Calculated properties

We ran r2SCAN on Sn2HfO6 in Pmma and found that its E_f is -2.50 eV per atom. We ran HSE06 on LiGaNb2O4 in P63/mmc and found that its E_f is -2.20 eV per atom. When AlAsSe3 in C2/m is calculated with r2SCAN+D4, the E_f is -0.52 eV per atom. We ran r2SCAN+rVV10 on Al2HgSe2 in P-3m1 and found that its E_f is -0.59 eV per atom. We ran r2SCAN+rVV10 on Cs2ZnSnSe4 in P2/c and found that its E_f is -1.03 eV per atom. When Ni6Pb3As5 in P-3m1 is calculated with r2SCAN, the E_f is -0.18 eV per atom. We ran r2SCAN+rVV10 on GdBi17Te17Se18S in P1 and found that its E_f is -0.35 eV per atom. We ran r2SCAN+rVV10 on Sc15Cs7S24 in P-31m and found that its E_f is -2.07 eV per atom. When RbVO3 in Pbcm is calculated with r2SCAN, the E_f is -2.54 eV per atom. When PbTcO3 in C2221 is calculated with r2SCAN, the E_f is -1.46 eV per atom. We ran LDA on CuNi3Te8 in P-3m1 and found that its E_f is -0.20 eV per atom. When CoMg2N2 in Cmme is calculated with r2SCAN+rVV10, the E_f is -0.63 eV per atom. When Zn4RbSbTe3O16 in P2/m is calculated with PBEsol, the E_f is -1.27 eV per atom. We ran HSE06 on KNaGa2O4 in Pc and found that its E_f is -1.90 eV per atom. We ran r2SCAN on Zr35Po in P-6m2 and found that its E_f is 0.00 eV per atom. When Al2CsSbTe2 in P-4m2 is calculated with r2SCAN+rVV10, the E_f is -0.70 eV per atom.